We ran DFT-HSE06 on SrHgSn [P63mc] (-2% uniaxial strain along [0001]) and found that its average volume per atom is 28.8 A^3/atom.
When ScAu$_{5}$ [F$\bar{4}$3m, no. 216] is calculated with DFT-HSE06, the average volume per atom is 18.8 A^3/atom.
When TaNbSi2C4 [P3m1] (-1.5% biaxial strain in the (10-10) plane) is calculated with PET-OMat-S (machine-learned potential), the average volume per atom is 12.2 A^3/atom.
We ran PET-OMat-S (machine-learned potential) on Nb$_{4}$MoSi [Cmmm, no. 65] and found that its average volume per atom is 17.0 A^3/atom.